{"formula": "reaction Ru(CH2CHCHCH2)(PhEt)* → Ru(PhEt)* + CH2CHCHCH2* on Ru(10-15) precovered with 11.8 H per nm²", "case": "1.69 nm² cell, PhEt: ethylbenzene", "xc": "harmonic transition-state theory on optB88-vdW//rev-vdW-DF2", "remark": "the same calculation in rev-vdW-DF2 missed its lab check on clean surfaces' barriers; an adsorbate's ring lies on the surface, and has nearly left its metal; may be too fast, as any rise to the separated fragments isn't counted", "log10(kf/s⁻¹) at 200 °C": 8.7, "log10(kf/s⁻¹) at 300 °C": 9.5, "log10(kf/s⁻¹) at 400 °C": 10.1}
{"formula": "reaction Rh(acac)3* → Rh(CH3C(O)CHC(CH2)O)(acac)2* + H* on Rh(211) precovered with 11.2 B per nm²", "case": "1.78 nm² cell, acac: acetylacetonate", "xc": "harmonic transition-state theory on optB88-vdW//rev-vdW-DF2", "remark": "the same calculation in rev-vdW-DF2 missed its lab check on clean surfaces' barriers; the surface itself rearranges; may be too fast, as any rise to the separated fragments isn't counted", "log10(kf/s⁻¹) at 200 °C": 5.1, "log10(kf/s⁻¹) at 300 °C": 6.4, "log10(kf/s⁻¹) at 400 °C": 7.3}